Simulation summary

compound	system	functional	remark	Fermi-level-independent charge state within the band gap of Si [e]
regular Si-Si bond with added OH near the interface of SiO2 on Si(001) (model 2)	1.9 Å into the Si from interface 1	HISS	one site in one model; shallow levels aren't counted; a lower structure may be missing	1
Si dangling bond (Si_3≡Si•) with added F near the HfSiO4/Si(001) interface	0.6 Å into the Si from interface 2, the lower (001) face of Si against HfSiO4	r2SCAN	one site in one model; shallow levels aren't counted; a lower structure may be missing	0.00
interstitial H atom near the interface of a HfO2 layer on Si(001)	0.2 Å into the Si from interface 1, the upper (001) face of Si against HfO2, bonded to 1 O at charge +1, bonded to 2 Hf at charge -1	HSE06	one site in one model; shallow levels aren't counted; its depth differs with its charge	1
interstitial O atom near the interface of an Al2O3 layer on Si(001)	0.7 Å into the Si from interface 2, the lower (001) face of Si against Al2O3, bonded to 2 Si at charge 0	r2SCAN	one site in one model; shallow levels aren't counted	0.00